DFT results

| Compound | Functional | Remark | Result | experimental value |
|---|---|---|---|---|
| beta-Sn | PBE+D3(BJ) | without LO-TO splitting | highest phonon wavenumber at q = 0 (without LO–TO splitting) 129 cm-1 | highest zone-centre phonon = 132.5 cm⁻¹ (β-Sn, Γ5 mode, neutron scattering) |
| B2 MgSc | PBEsol | - | electronic DOS in a window of about ±0.2 eV centered on the Fermi energy 1.236 states/eV per atom; average Fermi velocity 3.171 10⁵ m/s; unscreened plasma energy averaged over polarisation directions 4.294 eV; orientation-averaged ρλ product 9.898 10⁻¹⁶ Ω m² | - |